* VNb2TaSe8 [No. 160]: r²SCAN+rVV10 mean Bader charge on tantalum atoms 1.64 e, mean Bader charge on niobium atoms 1.52 e, mean Bader charge on vanadium atoms 1.38 e, mean Bader charge on selenium atoms -0.76 e
* NiSi3P2 [No. 1]: DFT (r2SCAN) mean Bader charge on nickel atoms -0.46 e, mean Bader charge on silicon atoms 1.11 e, mean Bader charge on phosphorus atoms -1.44 e
* AlAg6 [No. 139]: DFT (r2SCAN) mean Bader charge on silver atoms -0.17 e, mean Bader charge on aluminum atoms 1.04 e
* ZrHf2N2 [No. 166]: DFT (r2SCAN) mean Bader charge on hafnium atoms 0.96 e, mean Bader charge on zirconium atoms 1.99 e, mean Bader charge on nitrogen atoms -1.95 e
* Mg2Pd2Si3 [C2/m]: DFT (r2SCAN) mean Bader charge on magnesium atoms 1.62 e, mean Bader charge on palladium atoms -1.40 e, mean Bader charge on silicon atoms -0.15 e
* Ag5MgBa12 [No. 71]: DFT (r2SCAN) mean Bader charge on barium atoms 0.78 e, mean Bader charge on magnesium atoms -1.67 e, mean Bader charge on silver atoms -1.45 e
* GaAgCs2Cl6 [No. 225]: r²SCAN+rVV10 mean Bader charge on cesium atoms 0.87 e, mean Bader charge on silver atoms 0.67 e, mean Bader charge on gallium atoms 1.67 e, mean Bader charge on chlorine atoms -0.68 e
* ZrHfSbP [No. 186]: DFT (r2SCAN) mean Bader charge on hafnium atoms 1.64 e, mean Bader charge on zirconium atoms 1.57 e, mean Bader charge on antimony atoms -1.28 e, mean Bader charge on phosphorus atoms -1.93 e
* Nb2AsS10 [No. 18]: r²SCAN+rVV10 mean Bader charge on niobium atoms 1.71 e, mean Bader charge on arsenic atoms 1.13 e, mean Bader charge on sulfur atoms -0.46 e
* CoBa2Ge2O7 [No. 113]: r²SCAN+U mean Bader charge on barium atoms 1.65 e, mean Bader charge on cobalt atoms 1.37 e, mean Bader charge on germanium atoms 2.40 e, mean Bader charge on oxygen atoms -1.35 e
* Cs3AsO4 [No. 62]: DFT (r2SCAN) mean Bader charge on cesium atoms 0.86 e, mean Bader charge on arsenic atoms 2.72 e, mean Bader charge on oxygen atoms -1.33 e
* Tm2Pd2In [P4/mbm]: DFT (r2SCAN) mean Bader charge on thulium atoms 1.60 e, mean Bader charge on palladium atoms -1.37 e, mean Bader charge on indium atoms -0.46 e
* (NH4)2Be2NiF8·6H2O [No. 14]: r²SCAN+U+rVV10 mean Bader charge on nitrogen atoms -1.20 e, mean Bader charge on hydrogen atoms 0.59 e, mean Bader charge on beryllium atoms 1.78 e, mean Bader charge on nickel atoms 1.42 e, mean Bader charge on oxygen atoms -1.25 e, mean Bader charge on fluorine atoms -0.87 e
* NbFeNaS3 [No. 11]: DFT (r2SCAN) mean Bader charge on sodium atoms 0.88 e, mean Bader charge on iron atoms 0.61 e, mean Bader charge on niobium atoms 1.75 e, mean Bader charge on sulfur atoms -1.08 e
* Ir2Rh3Nb3 [No. 47]: DFT (r2SCAN) mean Bader charge on niobium atoms 1.31 e, mean Bader charge on rhodium atoms -0.57 e, mean Bader charge on iridium atoms -1.10 e
* SnTl4Se3 [No. 140]: r²SCAN+rVV10 mean Bader charge on thallium atoms 0.46 e, mean Bader charge on tin atoms 0.84 e, mean Bader charge on selenium atoms -0.89 e
* PtIrRhTi [No. 47]: DFT (r2SCAN) mean Bader charge on titanium atoms 1.63 e, mean Bader charge on rhodium atoms -0.28 e, mean Bader charge on iridium atoms -0.62 e, mean Bader charge on platinum atoms -0.74 e
* MnCaSi [No. 129]: r²SCAN+rVV10 mean Bader charge on calcium atoms 1.35 e, mean Bader charge on manganese atoms 0.38 e, mean Bader charge on silicon atoms -1.72 e
* Sn2Al3AuSc3 [No. 189]: DFT (r2SCAN) mean Bader charge on scandium atoms 1.47 e, mean Bader charge on gold atoms -3.40 e, mean Bader charge on aluminum atoms 1.12 e, mean Bader charge on tin atoms -2.19 e
* AlEr2 [No. 62]: DFT (r2SCAN) mean Bader charge on erbium atoms 1.02 e, mean Bader charge on aluminum atoms -2.04 e
* MgPd3O6 [Cmmm]: DFT (r2SCAN) mean Bader charge on magnesium atoms 1.77 e, mean Bader charge on palladium atoms 1.32 e, mean Bader charge on oxygen atoms -0.96 e
* AlCuSr [No. 12]: DFT (r2SCAN) mean Bader charge on strontium atoms 1.31 e, mean Bader charge on copper atoms -1.51 e, mean Bader charge on aluminum atoms 0.19 e
* Nb6InSb [Pm-3]: DFT (r2SCAN) mean Bader charge on niobium atoms 0.32 e, mean Bader charge on indium atoms -0.78 e, mean Bader charge on antimony atoms -1.15 e
* Sn6Mg6La [No. 71]: DFT (r2SCAN) mean Bader charge on lanthanum atoms 1.39 e, mean Bader charge on magnesium atoms 1.50 e, mean Bader charge on tin atoms -1.73 e